Computed values

compound & symmetry & system & theory & remark & result \\
\hline
Nb4N3 & I4/mmm & K migration by the vacancy mechanism, on Nb's site, paired with a vacancy of Nb & r2SCAN & not checked against measurements; the host rearranges differently round the pair and the lone vacancy & solute-vacancy binding energy (positive if they attract) 0.10 eV \\
the gas-phase oxidative addition Ru(CH3)Cp(CO) + CH3CH2I → Ru(C2H5)(CH3)CpI(CO) & - & - & PW6B95-D3(BJ)//ωB97X-D3(BJ) & the same calculation in ωB97M-V missed its lab check on transition metals' reaction enthalpies & reaction enthalpy at 298 K -98.0 kJ/mol \\
In-Ga-Zn oxide (amorphous, 2:3:1 metal atomic ratio) & - & Ga atom (bonded to 5 O; 3.10 Å from the defect) at an O vacancy holding one H (charge +1; as H on metal; the missing O was bonded to 2 In and 2 Ga; nearest metals In at 2.1 Å, Ga at 2.2 Å, Ga at 2.4 Å, In at 2.5 Å and Zn at 2.9 Å) & r2SCAN & such values missed their lab check; a learned potential made the glass; the sign means little, as η is near 1 & quadrupole coupling C_Q of ⁷¹Ga 13.0 MHz; field-gradient asymmetry η 0.92 \\
diamond-cubic Ge & Fd-3m & B on Ge's site next to S on Ge's site, net spin 0 μB at charge +1 and 1 μB at charge 0 & DD-r²SCAN & such values missed their lab check & relaxation energy (charge +1, from the geometry of charge 0) 0.24 eV; Huang Rhys factor (charge +1, from the geometry of charge 0) 17; effective phonon energy (charge +1, along the +1/0 configuration coordinate) 14 meV; relaxation energy (charge 0, from the geometry of charge +1) 0.09 eV; Huang Rhys factor (charge 0, from the geometry of charge +1) 7.0; effective phonon energy (charge 0, along the +1/0 configuration coordinate) 13 meV \\
reaction H2* + Cl* → HCl* + H* on Si-terminated PtSi(011) (axes b < a < c) precovered with 6.3 Cl per nm² & - & surface cell area 1.58 nm² & r²SCAN+rVV10//rev-vdW-DF2 & the same calculation in rev-vdW-DF2 missed its lab check on clean surfaces' barriers; the layer rearranges into a higher form than its reference, and a lower one may exist & activation barrier from the separately adsorbed reactants 0.69 eV \\
CH$_3$O adsorbed on the Ir(211) surface precovered with 9.1 × 10^14 CO/cm² & - & surface cell area 1.09 nm² & rev-vdW-DF2 & this method missed its lab check on clean surfaces & formation energy (against CH4(g), H2O(g) and H2(g)) 1.43 eV; change in adsorption energy from the clean surface (positive if weaker) 1.18 eV \\
amorphous SiO$_2$ surface with 4.1 OH groups per nm² & - & band of the scissor of CH2 bonded to C and N (mixed with the antisymmetric deformation of CH3 bonded to C; the higher in wavenumber of 2 such; one mode per cell) at the reacting site before the step O-H* + (O)2Hf(NEtMe)2* → (O)3Hf(NEtMe)* + HNEtMe (earlier: Hf(NEtMe)4 binds at O-H and loses NEtMe as HNEtMe, then the grafted group loses NEtMe as HNEtMe to another O-H), cell area 1.5 nm² & PBEsol & such values missed their lab check in r2SCAN+rVV10; one small patch, and a learned potential made the glass & harmonic wavenumber 1439 cm-1 \\
fluorinated MgO(111), with 13.1 bridging F per nm², after adsorbing 4.4 HF per nm² & - & 0.92 nm² cell & r²SCAN+rVV10 & a rebuilt layer, which a real surface needn't reach; from a provisional projection & mean ICOHP of the intact back bonds to Mg before the modification (lifted surface O bonded to 1 H of the added atoms) -1.30 eV; mean ICOHP of the intact back bonds to Mg after the modification (lifted surface O bonded to 1 H of the added atoms) -1.81 eV \\
intermediate in the aqueous oxidation of the Si-C bond of SiF3-CH2SiH3 (a cluster model of SiC or SiCO) by H2O2 & - & 3 further explicit waters, etchant at 1 mol/L, multistep oxidation; at this point: adduct & ωB97M-V/SMD//B3LYP-D4 & - & Si-C Wiberg bond order (bond to the leaving group) 0.76; intrinsic atomic orbital charge on the central Si 1.92 e; intrinsic atomic orbital charge on the leaving C -1.13 e; Si-O Wiberg bond order (new bond) 0.47 \\
tetragonal ordered AlSb$_{0.5}$As$_{0.5}$ & P-4m2 & interstitial silver atom (Ag$_{\mathrm{i}}$), chemically ordered alloy & r²SCAN+rVV10 & - & Bader charge of the Ag atom (defect charge +1) -0.06 e \\
Al2O3 on In-terminated InP(001) & - & P on In's site (charge 0; 0.4 Å into the InP from the interface; nearest its centre are P at 0.0 Å, O at 1.5 Å and O at 1.7 Å) in a stack & PBEsol on HSE06 geometries & atoms' shifts narrowly missed their lab check; one small model of the interface; this charge may be bound only by the small cell & initial-state Al 2p binding-energy shift caused by the defect (one atom 3.2 Å from the defect's centre) 0.59 eV; initial-state O 1s binding-energy shift caused by the defect (one atom 3.3 Å from the defect's centre) 0.16 eV; initial-state O 1s binding-energy shift caused by the defect (one atom 3.5 Å from the defect's centre, the lower in value of 2 sorts there) -0.02 eV; initial-state O 1s binding-energy shift caused by the defect (one atom 3.5 Å from the defect's centre, the higher in value of 2 sorts there) 0.25 eV; initial-state In 3d binding-energy shift caused by the defect (one atom 3.6 Å from the defect's centre) 0.56 eV; initial-state In 3d binding-energy shift caused by the defect (one atom 3.7 Å from the defect's centre) 0.09 eV \\
trigonal tantalum hemicarbide & P-3m1 & migration of the iron interstitial & r2SCAN & - & Bader charge of Fe (in the lowest state) -1.34 e; magnetic moment of Fe (in the lowest state) 1.78 μB; relaxation volume (in the lowest state) 15.0 Å³; shortest Fe-Ta distance (in the lowest state) 2.33 Å; shortest Fe-C distance (in the lowest state) 2.48 Å \\